Calculated properties

Calculations on a substrate-free ZrO2 film 2 cation layers thick, cut parallel to the (001) plane of the tetragonal P42/nmc crystal (3.6 x 3.6 x 5.2 Å reference cell for hkl, uncovered surfaces) with HSE06 on r²SCAN+rVV10 geometries (remark: this method missed its lab check; the k-mesh can miss a band edge) yield an ionisation energy I from bulk Ev (mean of top and bottom faces) of 8.18 eV.
Calculations on a freestanding (111)-oriented monoclinic HfO2 (P21/c) thin film with a thickness of 8 cation layers (F substituted for O at 2 F per O, 4 O replaced per 49 Å² on each face) with r²SCAN+rVV10 (remark: not checked against measurements; the k-mesh can miss a band edge) yield an ionization energy averaged over both surfaces of 9.97 eV, an electron affinity averaged over both surfaces of 5.35 eV and a computed energy band gap (counting any surface states) of 4.62 eV.